At the r2SCAN+rVV10 level, CsCuIBr6 (P1) shows a Cu quadrupolar coupling constant CQ (absolute value) of 61.2 MHz, a Cu NQR frequency ν_NQR (highest line) of 31.5 MHz, a zz component of the I electric-field-gradient tensor in its principal axis system of -150 ×10²¹ V/m², a η of the EFG at I of 0.19, an I quadrupolar coupling constant CQ (absolute value) of 2491 MHz and an I NQR frequency ν_NQR (highest line) of 742 MHz.
According to DFT-HSE06, the sodium silver manganese chloride Na2AgMnCl6 (P1, no. 1) has a largest unsigned sphere-projected magnetic moment among manganese sites of 4.21 Bohr magnetons and a largest unsigned sphere-projected magnetic moment among silver sites of 0.23 Bohr magnetons.
At the DFT-r2SCAN level, the strontium palladium silicide SrPd3Si2 (Imma, no. 74) shows an unscreened plasma energy of the conduction electrons of 3.50 eV, a lowest principal unscreened plasma frequency of 3.13 eV, a lowest-energy plasmon of 13.94 eV, a solar absorptance of an opaque sample of 48 %, a luminous transmittance of a 10 nm thick film of 31 % and a spectral width of the hyperbolic regime of 0.00 eV.
At the DFT-HSE06 level, Ba3N6Si2Sr2 (C2/c, no. 15) shows a calculated smallest direct band-gap energy Eg,dir of 2.37 eV and a calculated SOC-corrected band gap of 2.28 eV.